Calculated properties

At the TASK level, substitutional Zn on the In site near the amorphous Al2O3/bixbyite In2O3(001) interface (3.9 Å into the bixbyite In2O3 from interface 1) (remark: one site in one model; a metastable level in HSE06; the same calculation in HSE06 missed its lab check) shows a thermodynamic charge transition level ε(0/-1) above the valence-band maximum of bixbyite In2O3 of 0.12 eV.